Simulation summary

Fe₂MoB₄ (001) (Immm), 18.9 Å thick film | PET-OMat-S (machine-learned potential) | surface formation energy: 2.40 J/m^2
half-Heusler PtYSb (110), 13.8 Å thick film | LDA (VWN) (remark: doubtful: it includes the strain energy of another functional's geometry) | surface formation energy: 1.41 J/m^2
tetragonal YOCl (P4/nmm), (100) surface, 3.9 Å film | MACE-MPA-0 (machine-learned potential) | surface formation energy: 0.35 J/m^2
FeSi-type MnSi (001), 6.8 Å thick film | DFT-PBE | surface formation energy: 2.06 J/m^2